## wurtzite Al0.67Sc0.33N(0001) film sandwiched between two Mo(110) electrodes under short-circuit boundary conditions, 8 cation planes thick, ordered alloy with zigzag chains of the rarer cation, bcc Mo strained to fit the film, abrupt single-domain model, with W in place of the metal of the electrode's first plane at its top interface, polarized toward the top interface
LDA on r²SCAN+rVV10 geometries results
remark: not checked against measurements
E⊥ in the film (normal to the film plane, negative if opposing P): 2.1 MV/cm

## aqueous cleavage of the Si-H bond of Si-H on the dimer of a nine-atom cage cut from Si(100) and capped with H (a cluster model of silicon) by OH⁻ with N(CH3)4⁺, 3 more waters included explicitly, 1 mol dm⁻³ etchant with its components already associated, proceeds associatively
ωB97M-V/C-PCM//B3LYP-D4 results
remark: this method missed its lab check; the change with temperature is unreliable
log₁₀(k_TST/s⁻¹) per bond (80 °C, [preassociated etchant] = 1 M): 2.7

## wurtzite ZnO (P63mc), Ag on Zn's site next to S on O's site, in its lowest form at each charge
r2SCAN results
remark: not checked against measurements
trace of the relaxation volume tensor for q = -1, EF at the VBM: 15.9 Å3
trace of the relaxation volume tensor for q = -1, EF at the CBM: 14.2 Å3
linear strain dependence of the formation energy under in-plane biaxial tension on (001), defect charge -1, Fermi level pinned at the valence band edge: -137 meV/%
strain sensitivity of the defect formation energy under [100] uniaxial tensile stress, signed minimum over orientations (q = -1, Fermi level at VBM): -43 meV/%
maximum strain derivative of the defect formation energy over orientations, uniaxial tension along [100], charge state -1, Fermi level at the VBM: -33 meV/%

## amorphous Ga-Zn-O with Ga:Zn = 2:1, O atom (bonded to 2 Ga and 1 Zn at 1.84 to 1.90 Å), quenched sample no. 4, free of defects
r2SCAN results
remark: such values missed their lab check; a learned potential made the glass
¹⁷O NMR quadrupolar coupling parameter C_Q: 4.00 MHz
electric-field-gradient (EFG) asymmetry η: 0.08

## Ge(111) capped by a monolayer of H, one on each topmost Ge, etch step (*Ge)2GeF2 + F(g) → (*Ge)GeF3 + *Ge• (F• breaking the Ge-Ge back bond; once the site has reacted with 1 HF), in-plane supercell area: 1.25 nm2
r²SCAN+rVV10 results
remark: not checked against measurements
lowest reaction energy found among the sites, separated reactants to product: -3.26 eV

## the reaction SiH2Cl2* → SiHCl2* + H* on Si-terminated CoSi2(111) precovered with 1.8 PF3 per nm², 1.12 nm² cell
optB88-vdW//rev-vdW-DF2 results
remark: the same calculation in rev-vdW-DF2 missed its lab check on clean surfaces' barriers; the clean surface's value is doubtful
TS energy shift, covered minus clean surface, gas-referenced: 0.16 eV

## wurtzite AlN (P63mc), vanadium (V, which isn't a vacancy) on Al's site, net spin 1 μB at charge +1 and 2 μB at charge 0
DD-r²SCAN results
charge-state transition level (0/1+) referenced to the VBM: 2.55 eV
donor ionization energy (0/1+): 4.10 eV

## hydroxylated (-111) face of monoclinic-phase HfO2 with singly coordinated OH at 2.3 nm⁻² and bridging OH at 2.3 nm⁻², band of the Al-O stretch of OH bonded to Al and Hf (mixed with the rock of CH2 bonded to Al and C; one mode per cell) at the reacting site after the step O-H* + AlEt3 → O-AlEt2* + C2H6, slab model with a cell area of 1.3 nm²
r²SCAN+rVV10 results
remark: not checked against measurements; the product may have lower forms
infrared intensity per cell for polarization perpendicular to the surface: 0.1 km/mol

## amorphous In-Ga-O with In:Ga = 2:1, O atom (bonded to 4 In; 3.19 Å from the defect) at interstitial H (charge +1; as a hydroxyl; nearest metals In at 2.3 Å, Ga at 2.4 Å, Ga at 2.7 Å, In at 3.0 Å and In at 3.2 Å)
r2SCAN results
remark: such values missed their lab check; a learned potential made the glass
¹⁷O NMR quadrupolar coupling parameter C_Q: -2.83 MHz
electric-field-gradient (EFG) asymmetry η: 0.78

## Zr atom dissolved interstitially in amorphous Ru50Ti50, relaxation started from the biggest holes in the network, averaged over sites
r2SCAN results
remark: a learned potential made the glass
atoms-in-molecules (AIM) charge on Zr at the saddle of the easiest diffusion jump: 1.10 e
volume enclosed by the zero-flux surfaces around Zr at the lowest-barrier hop's saddle point: 14.6 Å3
Zr magnetic moment at the saddle point of the easiest hop: 0 Bohr magnetons
minimum Zr–neighbour separation at the saddle point of the most facile hop: 2.50 Å

## the reaction RuO4* → RuO3* + O* on Ru(10-15) precovered with 8.9 CO per nm², 1.35 nm² cell
rev-vdW-DF2 results
remark: the barrier may be too high, as the path starts above the reactants' lowest state; the layer rearranges into a higher form than its reference, and a lower one may exist; the search may have missed a lower arrangement of the layer; the saddle is mainly another motion than the bond's breaking
Ru–O distance in the transition state, breaking bond: 2.06 Å
magnitude of the TS imaginary frequency with the slab atoms held fixed: 63 cm⁻¹
q_ads(TS), net Bader charge: -2.07 e
ZPE difference between transition state and initial state: -0.01 eV

## the (31-43) twin boundary in WC-type WC
PBEsol + Landauer transport results
remark: the same calculation in r2SCAN missed its lab check on pure metals' clean boundaries
AR: 9.06 fΩ m²
1 − T̄ (T̄ = mean electron transmission probability): 73.5 %
ballistic Landauer conductance per unit area: 0.08113 ×10¹⁵ S/m²

## amorphous In-Zn-O with In:Zn = 5:1, O atom (neighbours In at 2.07 Å (which has 5 O), In at 2.14 Å (5 O), In at 2.17 Å (6 O), In at 2.64 Å (6 O); 2.57 Å from the defect) at an O vacancy with one H 2.8 Å away (charge -1; as H on metal; the missing O was bonded to 3 In; the metals nearest to the vacant site are In at 1.5 Å, In at 1.9 Å, In at 2.3 Å, In at 2.8 Å and In at 3.4 Å)
HSE06 ΔSCF on r²SCAN geometries results
remark: not checked against measurements; a learned potential made the glass; metals trap two of the electrons, and in HSE06 such forms are almost never as stable as charge +1; without the cell's charged background, about 0.2 eV higher per unit of positive charge
O 1s XPS binding energy shift vs. the mean over O atoms in the defect-free film: -0.31 eV

## Ta2AlC (P6_3/mmc), interstitial N atom (N_i), N incorporated from NH3 with loss of H2, at its preferred site coordinated to 3 Al and 2 Ta
PBEsol on rescaled r²SCAN geometries results
remark: not checked against measurements
dissolution energy neglecting zero-point vibrations: -0.34 eV
heat of solution with the ZPE correction calculated in r2SCAN: -0.74 eV

## amorphous oxide with a metal composition of In:Ga:Zn = 5:1:3, nearest metal to an H on metal at an O vacancy holding one H (charge +1)
r2SCAN results
remark: such values missed their lab check, which had only other elements; a learned potential made the glass; some sites aren't minima in HSE06; some sites include a lasting rearrangement of the glass
mean magnitude of the ¹¹⁵In quadrupolar coupling constant C_Q over 7 sites where that atom is In: 216 MHz
min abs(C_Q) for ¹¹⁵In over 7 sites where that atom is In: 87 MHz
largest absolute ¹¹⁵In quadrupole coupling constant C_Q among 7 sites where the atom is In: 282 MHz
1σ dispersion in the magnitude of C_Q (e²qQ/h) for ¹¹⁵In over 7 indium sites: 71 MHz
mean abs(C_Q) of ¹¹⁵In over 4 sites coordinated by 5 O and 1 H: 201 MHz

## In2O3 in the Ia-3 structure with 3.12% substitution of In by Se (9.5×10²⁰ cm⁻³), dopants: neutral and periodic, site neighbors: 6 O, lattice: undoped r2SCAN, site symmetry: 1, SOC: off
LAK on r²SCAN geometries results
remark: not checked against measurements; another form is close in energy, and other methods may prefer it
height of the Fermi level above the conduction band bottom: 1.007 eV

## zinc blende GaAs, vacancy–Se defect pair (Va_Ga–Se_As), charge 0, spin 1, about Cs symmetry, nucleus: As with 4 Ga at 2.45 to 2.47 Å, 4.06 Å from the atom with the most spin, mean of 2 alike
DD-PBE0 on HSE06 geometries results
remark: the ground state is unsure; the isotropic part lacks core polarization
Fermi contact hyperfine constant of ⁷⁵As: 5.54 MHz
axial component T of the As-75 hyperfine tensor (A∥ = a_iso + 2T): 8.44 MHz

## O_i near the SiO2/Si0.75Ge0.25(001) interface, Si0.75Ge0.25 strained to Si, 1.9 Å into amorphous SiO2 from interface 1, bonded to 1 Ge + 2 Si at charge +1 and to 2 Si at charge -2
HSE06 results
remark: one site in one model; not converged with the cell's size; this method missed its lab check
defect effective U parameter centered on charge state -1: -0.92 eV

## surface decomposition of HCO* to CO* + H* on the Si termination of Mo5Si3(110)
harmonic transition-state theory on optB88-vdW//rev-vdW-DF2 results
remark: the same calculation in rev-vdW-DF2 missed its lab check on barriers
log10 of the forward rate coefficient in s⁻¹ at 200 °C: 5.7
log10 of the forward rate coefficient in s⁻¹ at 300 °C: 7.1
log10 of the forward rate coefficient in s⁻¹ at 400 °C: 8.0
common logarithm of the rate constant of the back reaction in s⁻¹ per site, at 300 °C and unit coverages: -0.3

## melt-quenched amorphous InGaZnO4 (quench rate 3 K/ps), Zn atom (bonded to 4 O; 2.63 Å from the defect) at interstitial H (charge -1; as a hydroxyl; nearest metals Ga at 2.4 Å, Ga at 2.4 Å, Zn at 2.6 Å, Ga at 3.2 Å and Ga at 3.3 Å)
LAK on r²SCAN geometries results
remark: such values missed their lab check; a learned potential made the glass; it may ionize in a larger cell; metals trap two of the electrons, and in HSE06 such forms are almost never as stable as charge +1
C_Q(⁶⁷Zn): -17.3 MHz

## the reaction Al(N(CH3)3)* → Al* + N(CH3)3* on Al-terminated NiAl(100)
rev-vdW-DF2 results
remark: this method puts whole depositions too far uphill
ΔrE for separately adsorbed species: 0.01 eV

## MoS2 (P63/mmc), 2H polytype, in shear on (10-10) along [-12-10], other stresses relaxed
r²SCAN+rVV10 results
relative change in shear-plane spacing at 1.4% shear strain: 0.0 %
relative change in shear-plane spacing at 3.5% shear strain: 0.1 %
relative change in shear-plane spacing at 7% shear strain: 0.5 %
relative change in shear-plane spacing at 10.5% shear strain: 1.2 %
relative change in shear-plane spacing at 14% shear strain: 2.0 %

## interstitial H in amorphous In-Mg oxide (In:Mg = 5:1), 145-atom sample no. 2, Fermi level at the conduction band minimum, against ½H2
r2SCAN results
remark: a learned potential made the glass; not checked against measurements
formation energy of the energetically most favourable site, charge +1: -1.63 eV
E_form at the most stable site (q = -1, hydride only for q = -1): 1.00 eV

## Zr(NMe2)4 adsorbed on bare TiN(111), ending in Ti, associative (non-dissociative) adsorption at 0.68 nm⁻²
vdW-DF2 results
remark: at best metastable, as a reacted form is lower in r2SCAN+rVV10
length of the shortest adsorbate-to-surface N-Ti bond: 2.32 Å